Simulation summary

At the HSE06 level, K3VO4 [I-42m] shows a highest vibration at Γ, without the longitudinal shift, in HSE06 of 853 cm⁻¹. At the HSE06 level, Ba3NiO4 [R-3] shows a highest vibration at Γ, without the longitudinal shift, in HSE06 of 600 cm⁻¹, a strength of the strongest infrared line in HSE06 of 1210 km/mol per formula unit, a strength per volume of all the infrared lines in HSE06 of 33.16 km/mol per Å³, a share of the strongest infrared line in the strength of all, in HSE06 of 25 % and a frequency of the strongest infrared line in HSE06 of 572 cm⁻¹. According to HSE06, Ag2HgSiSe4 [I-42m] has a highest vibration at Γ, without the longitudinal shift, in HSE06 of 416 cm⁻¹. According to HSE06, Cr₃Mg₂DyS₈ [R-3m] has a highest vibration at Γ, without the longitudinal shift, in HSE06 of 377 cm⁻¹, a strength of the strongest infrared line in HSE06 of 1334 km/mol per formula unit, a strength per volume of all the infrared lines in HSE06 of 18.83 km/mol per Å³ and a share of the strongest infrared line in the strength of all, in HSE06 of 25 %. According to HSE06, NiSb2O4 [P42/mbc] has a highest vibration at Γ, without the longitudinal shift, in HSE06 of 756 cm⁻¹, a strength of the strongest infrared line in HSE06 of 1447 km/mol per formula unit, a strength per volume of all the infrared lines in HSE06 of 46.29 km/mol per Å³, a share of the strongest infrared line in the strength of all, in HSE06 of 29 % and a frequency of the strongest infrared line in HSE06 of 584 cm⁻¹. At the HSE06 level, Zn₂OSe [I-42d] shows a highest vibration at Γ, without the longitudinal shift, in HSE06 of 455 cm⁻¹, a strength of the strongest infrared line in HSE06 of 882 km/mol per formula unit, a strength per volume of all the infrared lines in HSE06 of 28.77 km/mol per Å³, a share of the strongest infrared line in the strength of all, in HSE06 of 46 % and a frequency of the strongest infrared line in HSE06 of 404 cm⁻¹. At the HSE06 level, Mo₂MgO₄ [Fd-3m] shows a highest vibration at Γ, without the longitudinal shift, in HSE06 of 643 cm⁻¹, a strength of the strongest infrared line in HSE06 of 2950 km/mol per formula unit, a strength per volume of all the infrared lines in HSE06 of 52.51 km/mol per Å³, a share of the strongest infrared line in the strength of all, in HSE06 of 69 % and a frequency of the strongest infrared line in HSE06 of 439 cm⁻¹. According to HSE06, NiAsO₃ [P1] has a highest vibration at Γ, without the longitudinal shift, in HSE06 of 880 cm⁻¹, a strength of the strongest infrared line in HSE06 of 581 km/mol per formula unit, a strength per volume of all the infrared lines in HSE06 of 50.96 km/mol per Å³, a share of the strongest infrared line in the strength of all, in HSE06 of 19 % and a frequency of the strongest infrared line in HSE06 of 708 cm⁻¹.